Relaxed structures from a DFT study of these cases:
- a 2-atom Zn cluster on bare rutile TiO2(110)
- a single Zn adatom on bare rutile TiO2(110)
- a 3-atom Zn cluster on bare rutile TiO2(110)
- a 4-atom Zn cluster on bare rutile TiO2(110)
- a 5-atom Zn cluster on bare rutile TiO2(110)
- a 6-atom Zn cluster on bare rutile TiO2(110)

They can include metastable forms and reference structures, such as a clean host or a free molecule. Learned potentials proposed many of the starting structures, and made any amorphous part.

A slab (H12O78Ti36Zn5, net moment 0.5 μB), relaxed in r2SCAN+rVV10 with the first 54 atoms held:
131
Lattice="10.9719 0 0 3.3121 10.4601 0 0 0 28.6" pbc="T T F"
H 0.693 0.504 2
H 3.074 2.247 2
H 5.455 3.991 2
H 7.836 5.734 2
H 10.216 7.477 2
H 12.597 9.221 2
H 6.2 1.511 2.433
O 2.484 1.582 2.391
O 4.865 3.325 2.391
H 8.581 3.255 2.433
H 10.962 4.998 2.433
O 7.245 5.068 2.391
H 2.371 6.741 2.433
O 9.626 6.812 2.391
H 4.751 8.485 2.433
O 12.007 8.555 2.391
H 7.132 10.228 2.433
O 3.415 10.298 2.391
O 6.676 0.872 3.001
O 9.057 2.615 3.001
O 11.438 4.358 3.001
O 2.846 6.102 3.001
O 5.227 7.845 3.001
O 7.608 9.588 3.001
Ti 0 0 4.27
Ti 5.486 0 4.27
O 9.032 0.152 4.27
O 4.321 1.591 4.27
Ti 2.381 1.743 4.27
Ti 7.867 1.743 4.27
O 11.413 1.895 4.27
O 6.701 3.335 4.27
Ti 4.761 3.487 4.27
Ti 10.247 3.487 4.27
O 2.821 3.639 4.27
O 9.082 5.078 4.27
Ti 1.656 5.23 4.27
Ti 7.142 5.23 4.27
O 5.202 5.382 4.27
O 11.463 6.822 4.27
Ti 4.037 6.973 4.27
Ti 9.523 6.973 4.27
O 7.583 7.125 4.27
O 2.871 8.565 4.27
Ti 6.417 8.717 4.27
Ti 11.903 8.717 4.27
O 9.964 8.869 4.27
O 5.252 10.308 4.27
O 6.676 0.872 5.538
O 9.057 2.615 5.538
O 11.438 4.358 5.538
O 2.846 6.102 5.538
O 5.227 7.845 5.538
O 7.608 9.588 5.538
O 2.396 1.729 6.31
O 4.78 3.477 6.309
O 7.162 5.218 6.309
O 9.551 6.963 6.312
O 11.925 8.702 6.314
O 3.33 10.447 6.312
O 8.635 0.696 7.549
Ti 1.194 0.868 7.474
Ti 3.59 2.596 7.462
O 2.431 4.184 7.545
Ti 5.968 4.353 7.469
Ti 8.362 6.09 7.461
O 7.191 7.668 7.541
Ti 10.732 7.852 7.482
Ti 13.111 9.579 7.482
Ti 6.691 0.865 7.579
O 4.738 1.026 7.564
O 11.02 2.442 7.564
Ti 9.068 2.606 7.629
O 7.118 2.77 7.558
O 9.505 4.515 7.574
O 4.813 5.926 7.552
Ti 2.848 6.084 7.552
O 11.888 6.259 7.573
Ti 5.251 7.843 7.556
O 3.294 7.998 7.571
O 9.572 9.415 7.555
O 5.671 9.742 7.566
Ti 11.455 4.35 7.659
Ti 7.617 9.574 7.651
O 0.01 0.002 8.854
O 2.393 1.747 8.858
O 4.777 3.471 8.852
O 7.168 5.218 8.854
O 9.53 6.972 8.86
O 11.911 8.72 8.864
O 6.683 0.872 9.545
O 2.861 6.052 9.534
O 5.286 7.834 9.535
O 9.049 2.594 9.551
O 11.461 4.346 9.572
O 7.629 9.561 9.559
Ti 2.39 1.75 10.645
Ti 4.781 3.449 10.637
Ti 7.193 5.204 10.639
Ti 9.528 6.977 10.647
Ti 4.11 6.869 10.679
Ti 11.923 8.688 10.669
Ti 3.355 10.443 10.654
Ti 5.495 -0.001 10.868
Ti 7.89 1.745 10.902
O 5.258 5.328 10.933
O 2.883 8.57 10.907
O 9.089 0.108 11.001
O 4.321 1.603 10.967
O 11.456 1.86 10.982
O 6.697 3.35 11.006
Ti 10.317 3.53 10.956
O 2.886 3.604 11.018
O 9.087 5.094 10.979
O 11.456 6.843 10.992
O 7.614 7.067 11.02
Ti 6.396 8.683 11.039
O 9.995 8.826 10.985
O 5.255 10.334 10.98
Ti 1.7 5.246 11.068
O 6.707 0.809 12.099
O 9.091 2.585 12.115
O 11.467 4.343 12.108
O 2.923 6.183 12.087
O 5.161 7.825 12.095
O 7.619 9.588 12.12
Zn 3.441 7.859 13.198
Zn 9.841 1.368 13.446
Zn 10.669 10.091 13.616
Zn 12.964 9.5 13.956
Zn 8.293 9.608 14.045

A slab (H12O78Ti36Zn5, net moment 0.5 μB), relaxed in r2SCAN+rVV10 with the first 54 atoms held:
131
Lattice="10.9719 0 0 3.3121 10.4601 0 0 0 28.6" pbc="T T F"
H 0.693 0.504 2
H 3.074 2.247 2
H 5.455 3.991 2
H 7.836 5.734 2
H 10.216 7.477 2
H 12.597 9.221 2
H 6.2 1.511 2.433
O 2.484 1.582 2.391
O 4.865 3.325 2.391
H 8.581 3.255 2.433
H 10.962 4.998 2.433
O 7.245 5.068 2.391
H 2.371 6.741 2.433
O 9.626 6.812 2.391
H 4.751 8.485 2.433
O 12.007 8.555 2.391
H 7.132 10.228 2.433
O 3.415 10.298 2.391
O 6.676 0.872 3.001
O 9.057 2.615 3.001
O 11.438 4.358 3.001
O 2.846 6.102 3.001
O 5.227 7.845 3.001
O 7.608 9.588 3.001
Ti 0 0 4.27
Ti 5.486 0 4.27
O 9.032 0.152 4.27
O 4.321 1.591 4.27
Ti 2.381 1.743 4.27
Ti 7.867 1.743 4.27
O 11.413 1.895 4.27
O 6.701 3.335 4.27
Ti 4.761 3.487 4.27
Ti 10.247 3.487 4.27
O 2.821 3.639 4.27
O 9.082 5.078 4.27
Ti 1.656 5.23 4.27
Ti 7.142 5.23 4.27
O 5.202 5.382 4.27
O 11.463 6.822 4.27
Ti 4.037 6.973 4.27
Ti 9.523 6.973 4.27
O 7.583 7.125 4.27
O 2.871 8.565 4.27
Ti 6.417 8.717 4.27
Ti 11.903 8.717 4.27
O 9.964 8.869 4.27
O 5.252 10.308 4.27
O 6.676 0.872 5.538
O 9.057 2.615 5.538
O 11.438 4.358 5.538
O 2.846 6.102 5.538
O 5.227 7.845 5.538
O 7.608 9.588 5.538
O 2.397 1.731 6.31
O 4.78 3.473 6.309
O 7.164 5.218 6.309
O 9.544 6.965 6.31
O 11.921 8.706 6.31
O 3.331 10.45 6.31
Ti 1.208 0.857 7.472
Ti 3.58 2.612 7.466
Ti 5.966 4.354 7.467
O 4.812 5.925 7.539
Ti 8.348 6.103 7.465
Ti 10.736 7.836 7.473
Ti 13.109 9.583 7.475
O 8.638 0.699 7.556
Ti 6.677 0.858 7.554
O 4.742 1.029 7.562
O 11.018 2.439 7.557
Ti 9.079 2.616 7.554
O 7.12 2.773 7.567
O 2.427 4.181 7.559
O 9.5 4.513 7.562
Ti 2.858 6.093 7.602
O 11.885 6.258 7.576
O 7.194 7.672 7.56
Ti 5.241 7.837 7.607
O 3.291 8.001 7.563
O 9.573 9.416 7.558
O 5.672 9.742 7.575
Ti 11.449 4.349 7.677
Ti 7.622 9.581 7.675
O 2.402 1.73 8.86
O 4.765 3.487 8.854
O 7.152 5.236 8.854
O 9.541 6.958 8.86
O 11.915 8.708 8.853
O 3.33 10.455 8.852
O 6.659 0.861 9.537
O 9.083 2.636 9.537
O 2.892 6.081 9.545
O 5.244 7.803 9.545
O 11.449 4.346 9.572
O 7.626 9.58 9.572
Ti 0.011 0.009 10.645
Ti 2.409 1.713 10.648
Ti 4.744 3.487 10.639
Ti 7.156 5.255 10.638
Ti 9.555 6.943 10.647
Ti 11.9 8.72 10.647
Ti 7.812 1.829 10.67
Ti 4.063 6.941 10.835
O 9.061 0.124 10.915
O 6.683 3.37 10.932
O 4.33 1.628 11.009
O 11.456 1.852 10.991
O 2.852 3.596 10.989
O 9.054 5.087 11.007
Ti 12.605 5.166 10.971
O 5.239 5.342 11.008
O 11.46 6.839 10.986
O 7.625 7.091 10.987
O 2.866 8.585 10.957
Ti 6.494 8.726 10.97
O 10.001 8.822 10.989
O 5.245 10.324 10.989
Ti 5.536 0.003 11.07
Ti 10.239 3.444 11.07
O 6.799 0.874 12.096
O 9.027 2.506 12.095
O 11.442 4.352 12.112
O 2.838 6.12 12.108
O 5.225 7.862 12.109
O 7.622 9.589 12.112
Zn 8.536 0.829 13.158
Zn 13.001 7.322 13.404
Zn 4.326 8.969 13.416
Zn 13.11 9.609 14.124
Zn 13.413 8.946 16.418

A slab (H12O78Ti36Zn5, net moment 0.5 μB), relaxed in r2SCAN+rVV10 with the first 54 atoms held:
131
Lattice="10.9719 0 0 3.3121 10.4601 0 0 0 28.6" pbc="T T F"
H 0.693 0.504 2
H 3.074 2.247 2
H 5.455 3.991 2
H 7.836 5.734 2
H 10.216 7.477 2
H 12.597 9.221 2
H 6.2 1.511 2.433
O 2.484 1.582 2.391
O 4.865 3.325 2.391
H 8.581 3.255 2.433
H 10.962 4.998 2.433
O 7.245 5.068 2.391
H 2.371 6.741 2.433
O 9.626 6.812 2.391
H 4.751 8.485 2.433
O 12.007 8.555 2.391
H 7.132 10.228 2.433
O 3.415 10.298 2.391
O 6.676 0.872 3.001
O 9.057 2.615 3.001
O 11.438 4.358 3.001
O 2.846 6.102 3.001
O 5.227 7.845 3.001
O 7.608 9.588 3.001
Ti 0 0 4.27
Ti 5.486 0 4.27
O 9.032 0.152 4.27
O 4.321 1.591 4.27
Ti 2.381 1.743 4.27
Ti 7.867 1.743 4.27
O 11.413 1.895 4.27
O 6.701 3.335 4.27
Ti 4.761 3.487 4.27
Ti 10.247 3.487 4.27
O 2.821 3.639 4.27
O 9.082 5.078 4.27
Ti 1.656 5.23 4.27
Ti 7.142 5.23 4.27
O 5.202 5.382 4.27
O 11.463 6.822 4.27
Ti 4.037 6.973 4.27
Ti 9.523 6.973 4.27
O 7.583 7.125 4.27
O 2.871 8.565 4.27
Ti 6.417 8.717 4.27
Ti 11.903 8.717 4.27
O 9.964 8.869 4.27
O 5.252 10.308 4.27
O 6.676 0.872 5.538
O 9.057 2.615 5.538
O 11.438 4.358 5.538
O 2.846 6.102 5.538
O 5.227 7.845 5.538
O 7.608 9.588 5.538
O 2.401 1.733 6.311
O 4.785 3.479 6.315
O 7.154 5.213 6.309
O 9.534 6.956 6.294
O 11.921 8.703 6.287
O 3.343 10.457 6.301
Ti 13.111 9.58 7.435
Ti 1.213 0.868 7.477
Ti 3.594 2.611 7.47
O 2.429 4.183 7.545
Ti 5.975 4.355 7.486
Ti 8.347 6.092 7.47
Ti 10.72 7.83 7.456
O 9.569 9.416 7.548
O 8.636 0.699 7.553
Ti 6.69 0.866 7.586
O 4.739 1.028 7.557
O 11.021 2.443 7.564
Ti 9.07 2.604 7.63
O 7.123 2.77 7.575
Ti 11.449 4.347 7.579
O 9.506 4.51 7.57
O 4.809 5.93 7.563
Ti 2.864 6.092 7.586
O 11.884 6.256 7.562
O 7.188 7.676 7.557
Ti 5.239 7.836 7.63
O 3.292 7.998 7.566
Ti 7.618 9.578 7.579
O 5.674 9.745 7.576
O 9.527 6.962 8.825
O 11.922 8.717 8.789
O 3.32 10.452 8.848
O 2.393 1.737 8.862
O 4.773 3.48 8.861
O 7.163 5.23 8.859
O 6.662 0.876 9.56
O 9.073 2.599 9.576
O 11.48 4.341 9.559
O 2.872 6.052 9.56
O 5.243 7.83 9.576
O 7.63 9.599 9.56
Ti 9.493 6.932 10.632
Ti 11.909 8.695 10.573
Ti 3.324 10.447 10.635
Ti 2.378 1.719 10.654
Ti 4.796 3.49 10.655
Ti 7.19 5.243 10.664
Ti 5.456 0.041 10.8
Ti 1.707 5.159 10.8
O 11.476 6.836 10.933
O 10.005 8.846 10.94
O 9.062 0.096 10.997
O 4.319 1.614 11.008
Ti 7.878 1.777 10.997
O 11.457 1.859 11.009
O 6.671 3.324 11.027
Ti 10.235 3.423 10.979
O 2.865 3.6 11.015
O 5.205 5.327 11.033
Ti 4.094 6.944 10.997
O 2.851 8.579 10.985
Ti 6.375 8.694 10.979
O 5.252 10.331 11.002
O 9.102 5.08 11.057
O 7.612 7.114 11.064
O 6.764 0.744 12.149
O 9.077 2.586 12.112
O 11.442 4.375 12.134
O 2.772 6.197 12.149
O 5.224 7.846 12.112
O 7.645 9.56 12.134
Zn 12.636 7.485 13.064
Zn 10.979 9.757 13.054
Zn 10.747 5.686 13.284
Zn 8.687 8.51 13.291
Zn 10.628 7.762 14.44

A slab (H12O78Ti36Zn5, net moment 0.4 μB), relaxed in PBEsol with the first 54 atoms held:
131
Lattice="10.9719 0 0 3.3121 10.4601 0 0 0 28.6" pbc="T T F"
H 0.693 0.504 2
H 3.074 2.247 2
H 5.455 3.991 2
H 7.836 5.734 2
H 10.216 7.477 2
H 12.597 9.221 2
H 6.2 1.511 2.433
O 2.484 1.582 2.391
O 4.865 3.325 2.391
H 8.581 3.255 2.433
H 10.962 4.998 2.433
O 7.245 5.068 2.391
H 2.371 6.741 2.433
O 9.626 6.812 2.391
H 4.751 8.485 2.433
O 12.007 8.555 2.391
H 7.132 10.228 2.433
O 3.415 10.298 2.391
O 6.676 0.872 3.001
O 9.057 2.615 3.001
O 11.438 4.358 3.001
O 2.846 6.102 3.001
O 5.227 7.845 3.001
O 7.608 9.588 3.001
Ti 0 0 4.27
Ti 5.486 0 4.27
O 9.032 0.152 4.27
O 4.321 1.591 4.27
Ti 2.381 1.743 4.27
Ti 7.867 1.743 4.27
O 11.413 1.895 4.27
O 6.701 3.335 4.27
Ti 4.761 3.487 4.27
Ti 10.247 3.487 4.27
O 2.821 3.639 4.27
O 9.082 5.078 4.27
Ti 1.656 5.23 4.27
Ti 7.142 5.23 4.27
O 5.202 5.382 4.27
O 11.463 6.822 4.27
Ti 4.037 6.973 4.27
Ti 9.523 6.973 4.27
O 7.583 7.125 4.27
O 2.871 8.565 4.27
Ti 6.417 8.717 4.27
Ti 11.903 8.717 4.27
O 9.964 8.869 4.27
O 5.252 10.308 4.27
O 6.676 0.872 5.538
O 9.057 2.615 5.538
O 11.438 4.358 5.538
O 2.846 6.102 5.538
O 5.227 7.845 5.538
O 7.608 9.588 5.538
O 2.394 1.729 6.315
O 4.78 3.478 6.313
O 7.163 5.218 6.314
O 9.553 6.964 6.316
O 11.927 8.702 6.319
O 3.331 10.447 6.318
O 8.634 0.696 7.548
Ti 1.191 0.872 7.478
Ti 3.589 2.596 7.462
O 2.431 4.186 7.547
Ti 5.968 4.355 7.47
Ti 2.847 6.084 7.548
Ti 8.362 6.093 7.461
O 7.19 7.668 7.542
Ti 10.731 7.859 7.484
Ti 13.113 9.58 7.485
Ti 6.692 0.866 7.581
O 4.736 1.026 7.564
O 11.02 2.443 7.564
Ti 9.068 2.608 7.627
O 7.118 2.77 7.557
O 9.506 4.516 7.573
O 4.814 5.926 7.553
O 11.89 6.259 7.575
Ti 5.251 7.844 7.552
O 3.295 7.999 7.573
O 9.572 9.415 7.555
O 5.671 9.742 7.569
Ti 11.453 4.353 7.66
Ti 7.615 9.578 7.655
O 0.009 0.003 8.86
O 2.392 1.749 8.86
O 4.777 3.471 8.852
O 7.17 5.218 8.855
O 9.53 6.973 8.861
O 11.912 8.722 8.868
O 6.682 0.872 9.542
O 9.047 2.59 9.548
O 2.862 6.053 9.537
O 5.289 7.837 9.538
O 11.459 4.344 9.571
O 7.631 9.561 9.561
Ti 2.389 1.754 10.646
Ti 4.783 3.449 10.636
Ti 7.195 5.202 10.638
Ti 9.529 6.978 10.647
Ti 4.118 6.869 10.672
Ti 11.922 8.688 10.672
Ti 3.359 10.442 10.661
Ti 5.494 0.003 10.873
Ti 7.893 1.749 10.893
O 5.26 5.329 10.939
O 2.883 8.571 10.919
O 9.089 0.108 11.014
O 4.32 1.605 10.973
O 11.459 1.859 10.995
O 6.696 3.352 11.009
Ti 10.322 3.535 10.959
O 2.887 3.603 11.021
O 9.088 5.096 10.985
O 11.456 6.843 10.996
O 7.617 7.066 11.023
Ti 6.402 8.684 11.04
O 9.998 8.824 10.994
O 5.258 10.336 10.986
Ti 1.706 5.25 11.063
O 6.705 0.815 12.096
O 9.088 2.59 12.109
O 11.471 4.347 12.105
O 2.925 6.178 12.085
O 5.166 7.825 12.094
O 7.625 9.588 12.121
Zn 3.449 7.846 13.181
Zn 9.816 1.329 13.41
Zn 10.688 10.102 13.594
Zn 12.965 9.468 13.94
Zn 8.329 9.621 14.059

A slab (H12O78Ti36Zn5, net moment 0.5 μB), relaxed in rev-vdW-DF2 with the first 54 atoms held:
131
Lattice="10.9719 0 0 3.3121 10.4601 0 0 0 28.6" pbc="T T F"
H 0.693 0.504 2
H 3.074 2.247 2
H 5.455 3.991 2
H 7.836 5.734 2
H 10.216 7.477 2
H 12.597 9.221 2
H 6.2 1.511 2.433
O 2.484 1.582 2.391
O 4.865 3.325 2.391
H 8.581 3.255 2.433
H 10.962 4.998 2.433
O 7.245 5.068 2.391
H 2.371 6.741 2.433
O 9.626 6.812 2.391
H 4.751 8.485 2.433
O 12.007 8.555 2.391
H 7.132 10.228 2.433
O 3.415 10.298 2.391
O 6.676 0.872 3.001
O 9.057 2.615 3.001
O 11.438 4.358 3.001
O 2.846 6.102 3.001
O 5.227 7.845 3.001
O 7.608 9.588 3.001
Ti 0 0 4.27
Ti 5.486 0 4.27
O 9.032 0.152 4.27
O 4.321 1.591 4.27
Ti 2.381 1.743 4.27
Ti 7.867 1.743 4.27
O 11.413 1.895 4.27
O 6.701 3.335 4.27
Ti 4.761 3.487 4.27
Ti 10.247 3.487 4.27
O 2.821 3.639 4.27
O 9.082 5.078 4.27
Ti 1.656 5.23 4.27
Ti 7.142 5.23 4.27
O 5.202 5.382 4.27
O 11.463 6.822 4.27
Ti 4.037 6.973 4.27
Ti 9.523 6.973 4.27
O 7.583 7.125 4.27
O 2.871 8.565 4.27
Ti 6.417 8.717 4.27
Ti 11.903 8.717 4.27
O 9.964 8.869 4.27
O 5.252 10.308 4.27
O 6.676 0.872 5.538
O 9.057 2.615 5.538
O 11.438 4.358 5.538
O 2.846 6.102 5.538
O 5.227 7.845 5.538
O 7.608 9.588 5.538
O 2.397 1.732 6.326
O 4.78 3.478 6.326
O 7.163 5.219 6.326
O 9.548 6.961 6.327
O 11.924 8.701 6.326
O 3.333 10.449 6.325
Ti 1.2 0.871 7.493
Ti 3.594 2.598 7.489
Ti 5.973 4.348 7.493
Ti 8.359 6.089 7.489
Ti 10.728 7.849 7.497
Ti 13.113 9.578 7.493
O 8.637 0.696 7.569
Ti 6.693 0.862 7.628
O 4.736 1.028 7.591
O 11.02 2.443 7.588
O 7.118 2.772 7.583
O 2.432 4.187 7.574
O 9.504 4.516 7.602
O 4.812 5.927 7.574
Ti 2.85 6.083 7.571
O 11.887 6.262 7.598
O 7.189 7.667 7.567
Ti 5.252 7.84 7.579
O 3.292 8.001 7.591
O 9.572 9.414 7.577
O 5.668 9.744 7.591
Ti 9.071 2.604 7.661
Ti 11.453 4.352 7.71
Ti 7.616 9.578 7.696
O 0.006 0.003 8.885
O 2.391 1.749 8.892
O 4.778 3.476 8.89
O 7.164 5.221 8.892
O 9.53 6.976 8.895
O 11.912 8.723 8.892
O 6.69 0.868 9.586
O 9.05 2.585 9.594
O 11.458 4.344 9.615
O 2.863 6.059 9.581
O 5.281 7.834 9.578
O 7.632 9.564 9.598
Ti 2.387 1.754 10.688
Ti 4.784 3.456 10.685
Ti 7.183 5.209 10.686
Ti 4.099 6.89 10.732
Ti 9.529 6.978 10.69
Ti 11.922 8.692 10.694
Ti 3.35 10.449 10.685
Ti 5.49 0.001 10.946
O 4.319 1.605 11.025
Ti 7.902 1.746 10.969
O 11.454 1.86 11.04
Ti 10.31 3.533 11.022
O 9.086 5.095 11.036
O 5.253 5.336 10.999
O 11.458 6.842 11.043
O 2.885 8.571 10.969
O 10.001 8.828 11.046
O 5.253 10.335 11.032
O 9.087 0.101 11.075
O 6.698 3.351 11.063
O 2.883 3.607 11.072
Ti 1.706 5.251 11.134
O 7.615 7.072 11.072
Ti 6.401 8.689 11.102
O 6.7 0.82 12.171
O 9.095 2.583 12.184
O 11.466 4.344 12.181
O 2.917 6.184 12.162
O 5.169 7.834 12.169
O 7.626 9.59 12.181
Zn 3.466 7.863 13.325
Zn 9.927 1.446 13.647
Zn 10.62 10.12 13.743
Zn 12.927 9.494 14.1
Zn 8.173 9.702 14.279

A slab (H12O78Ti36Zn5, net moment 0.5 μB), relaxed in PBEsol with the first 54 atoms held:
131
Lattice="10.9719 0 0 3.3121 10.4601 0 0 0 28.6" pbc="T T F"
H 0.693 0.504 2
H 3.074 2.247 2
H 5.455 3.991 2
H 7.836 5.734 2
H 10.216 7.477 2
H 12.597 9.221 2
H 6.2 1.511 2.433
O 2.484 1.582 2.391
O 4.865 3.325 2.391
H 8.581 3.255 2.433
H 10.962 4.998 2.433
O 7.245 5.068 2.391
H 2.371 6.741 2.433
O 9.626 6.812 2.391
H 4.751 8.485 2.433
O 12.007 8.555 2.391
H 7.132 10.228 2.433
O 3.415 10.298 2.391
O 6.676 0.872 3.001
O 9.057 2.615 3.001
O 11.438 4.358 3.001
O 2.846 6.102 3.001
O 5.227 7.845 3.001
O 7.608 9.588 3.001
Ti 0 0 4.27
Ti 5.486 0 4.27
O 9.032 0.152 4.27
O 4.321 1.591 4.27
Ti 2.381 1.743 4.27
Ti 7.867 1.743 4.27
O 11.413 1.895 4.27
O 6.701 3.335 4.27
Ti 4.761 3.487 4.27
Ti 10.247 3.487 4.27
O 2.821 3.639 4.27
O 9.082 5.078 4.27
Ti 1.656 5.23 4.27
Ti 7.142 5.23 4.27
O 5.202 5.382 4.27
O 11.463 6.822 4.27
Ti 4.037 6.973 4.27
Ti 9.523 6.973 4.27
O 7.583 7.125 4.27
O 2.871 8.565 4.27
Ti 6.417 8.717 4.27
Ti 11.903 8.717 4.27
O 9.964 8.869 4.27
O 5.252 10.308 4.27
O 6.676 0.872 5.538
O 9.057 2.615 5.538
O 11.438 4.358 5.538
O 2.846 6.102 5.538
O 5.227 7.845 5.538
O 7.608 9.588 5.538
O 2.397 1.729 6.316
O 4.782 3.471 6.314
O 7.165 5.216 6.314
O 9.546 6.965 6.316
O 11.922 8.706 6.316
O 3.331 10.449 6.316
Ti 1.21 0.852 7.475
Ti 3.581 2.61 7.466
Ti 5.969 4.352 7.468
O 4.812 5.925 7.539
Ti 8.351 6.103 7.465
Ti 10.742 7.833 7.477
Ti 13.114 9.577 7.478
O 8.638 0.7 7.556
Ti 6.679 0.855 7.552
O 4.742 1.03 7.562
O 11.017 2.44 7.559
Ti 9.081 2.613 7.552
O 7.119 2.774 7.567
O 2.426 4.181 7.559
O 9.5 4.513 7.562
Ti 2.86 6.089 7.605
O 11.885 6.258 7.576
O 7.195 7.673 7.559
Ti 5.244 7.834 7.608
O 3.291 8.002 7.562
O 9.573 9.418 7.56
O 5.672 9.743 7.576
Ti 11.448 4.347 7.677
Ti 7.624 9.581 7.675
O 2.402 1.731 8.862
O 4.764 3.489 8.855
O 7.152 5.238 8.855
O 9.542 6.957 8.862
O 11.917 8.707 8.858
O 3.33 10.454 8.857
O 6.659 0.86 9.538
O 9.084 2.634 9.537
O 2.893 6.081 9.544
O 5.243 7.801 9.543
O 11.451 4.346 9.572
O 7.624 9.579 9.571
Ti 2.41 1.713 10.648
Ti 4.741 3.491 10.639
Ti 7.154 5.259 10.639
Ti 9.555 6.943 10.648
Ti 0.011 0.012 10.651
Ti 7.807 1.837 10.667
Ti 11.899 8.72 10.655
Ti 4.063 6.944 10.834
O 9.063 0.121 10.928
O 6.682 3.373 10.938
O 4.33 1.631 11.01
O 11.459 1.854 10.994
O 2.852 3.594 10.994
O 9.053 5.089 11.01
Ti 12.604 5.168 10.973
O 5.241 5.34 11.014
O 11.456 6.84 10.998
O 7.628 7.091 10.993
O 2.867 8.585 10.963
Ti 6.496 8.729 10.972
O 9.998 8.82 10.989
O 5.247 10.327 10.995
Ti 5.536 0.006 11.062
Ti 10.238 3.447 11.064
O 6.795 0.874 12.092
O 9.028 2.509 12.092
O 11.44 4.35 12.108
O 2.84 6.118 12.104
O 5.228 7.861 12.105
O 7.626 9.591 12.108
Zn 8.53 0.839 13.144
Zn 13.012 7.346 13.39
Zn 4.305 8.974 13.4
Zn 13.096 9.631 14.12
Zn 13.501 8.878 16.365

A slab (H12O78Ti36Zn5, net moment 0.5 μB), relaxed in rev-vdW-DF2 with the first 54 atoms held:
131
Lattice="10.9719 0 0 3.3121 10.4601 0 0 0 28.6" pbc="T T F"
H 0.693 0.504 2
H 3.074 2.247 2
H 5.455 3.991 2
H 7.836 5.734 2
H 10.216 7.477 2
H 12.597 9.221 2
H 6.2 1.511 2.433
O 2.484 1.582 2.391
O 4.865 3.325 2.391
H 8.581 3.255 2.433
H 10.962 4.998 2.433
O 7.245 5.068 2.391
H 2.371 6.741 2.433
O 9.626 6.812 2.391
H 4.751 8.485 2.433
O 12.007 8.555 2.391
H 7.132 10.228 2.433
O 3.415 10.298 2.391
O 6.676 0.872 3.001
O 9.057 2.615 3.001
O 11.438 4.358 3.001
O 2.846 6.102 3.001
O 5.227 7.845 3.001
O 7.608 9.588 3.001
Ti 0 0 4.27
Ti 5.486 0 4.27
O 9.032 0.152 4.27
O 4.321 1.591 4.27
Ti 2.381 1.743 4.27
Ti 7.867 1.743 4.27
O 11.413 1.895 4.27
O 6.701 3.335 4.27
Ti 4.761 3.487 4.27
Ti 10.247 3.487 4.27
O 2.821 3.639 4.27
O 9.082 5.078 4.27
Ti 1.656 5.23 4.27
Ti 7.142 5.23 4.27
O 5.202 5.382 4.27
O 11.463 6.822 4.27
Ti 4.037 6.973 4.27
Ti 9.523 6.973 4.27
O 7.583 7.125 4.27
O 2.871 8.565 4.27
Ti 6.417 8.717 4.27
Ti 11.903 8.717 4.27
O 9.964 8.869 4.27
O 5.252 10.308 4.27
O 6.676 0.872 5.538
O 9.057 2.615 5.538
O 11.438 4.358 5.538
O 2.846 6.102 5.538
O 5.227 7.845 5.538
O 7.608 9.588 5.538
O 2.399 1.733 6.326
O 4.781 3.473 6.325
O 7.164 5.218 6.325
O 9.542 6.964 6.326
O 11.919 8.706 6.324
O 3.333 10.452 6.324
Ti 1.215 0.854 7.493
Ti 3.585 2.61 7.491
Ti 5.969 4.352 7.492
Ti 8.349 6.099 7.491
Ti 10.738 7.829 7.493
Ti 13.114 9.578 7.49
O 8.639 0.699 7.575
Ti 6.68 0.855 7.573
O 4.743 1.03 7.588
O 11.018 2.439 7.582
Ti 9.081 2.613 7.573
O 7.12 2.773 7.587
O 2.428 4.182 7.586
O 9.5 4.513 7.588
O 4.812 5.925 7.565
Ti 2.86 6.09 7.639
O 11.883 6.258 7.598
O 7.193 7.671 7.585
Ti 5.243 7.835 7.643
O 3.29 8.003 7.583
O 9.574 9.416 7.582
O 5.672 9.744 7.598
Ti 11.451 4.345 7.721
Ti 7.626 9.578 7.72
O 2.401 1.731 8.895
O 4.767 3.488 8.891
O 7.151 5.234 8.891
O 9.541 6.96 8.895
O 11.918 8.708 8.885
O 3.329 10.453 8.884
O 6.664 0.858 9.58
O 9.084 2.63 9.58
O 11.454 4.347 9.615
O 2.889 6.09 9.588
O 5.236 7.809 9.588
O 7.623 9.577 9.615
Ti 0.013 0.009 10.681
Ti 2.41 1.715 10.691
Ti 7.826 1.811 10.717
Ti 4.752 3.487 10.685
Ti 7.155 5.247 10.685
Ti 9.553 6.945 10.69
Ti 11.902 8.715 10.681
Ti 4.058 6.951 10.91
O 9.06 0.124 10.978
O 11.456 1.854 11.044
O 6.688 3.364 10.991
O 2.854 3.596 11.045
Ti 1.64 5.17 11.03
O 11.46 6.84 11.041
O 7.625 7.09 11.044
O 2.861 8.591 11.037
Ti 6.49 8.722 11.03
O 10.001 8.823 11.045
O 5.245 10.324 11.042
Ti 5.537 0.005 11.133
O 4.33 1.625 11.061
Ti 10.237 3.447 11.134
O 9.058 5.087 11.06
O 5.239 5.342 11.069
O 6.792 0.873 12.168
O 9.031 2.512 12.167
O 11.444 4.354 12.183
O 2.838 6.119 12.177
O 5.225 7.864 12.177
O 7.62 9.588 12.182
Zn 8.523 0.853 13.286
Zn 12.964 7.263 13.571
Zn 4.391 9.005 13.572
Zn 13.106 9.6 14.264
Zn 13.362 9.187 16.708
